When KGaSbH [Pmn2$_{1}$, #31] is calculated with HSE06 hybrid DFT, the formation enthalpy is -0.4 eV per atom.
When TbHgPb [P$\bar{6}$2m, #189] is calculated with r2SCAN meta-GGA, the formation enthalpy is -0.4 eV per atom.
We ran r2SCAN+rVV10 on K$_{3}$Cu$_{4}$S$_{4}$ [C2/m, #12] and found that its formation enthalpy is -0.8 eV per atom.
We ran r2SCAN meta-GGA on Pd$_{3}$PbSnS$_{2}$ [R$\bar{3}$m, #166] and found that its formation enthalpy is -0.5 eV per atom.
We ran r2SCAN meta-GGA on CaNiN$_{2}$ [Amm2, #38] and found that its formation enthalpy is -0.4 eV per atom.
When In3AsSe3 [P3m1] is calculated with r2SCAN+rVV10, the formation enthalpy is -0.6 eV per atom.
We ran r2SCAN meta-GGA on La$_{3}$Lu$_{2}$Ge$_{3}$ [P6$_{3}$/mcm, #193] and found that its formation enthalpy is -0.8 eV per atom.
When LiSi2P5 [C2/m] is calculated with r2SCAN+rVV10, the formation enthalpy is -0.2 eV per atom.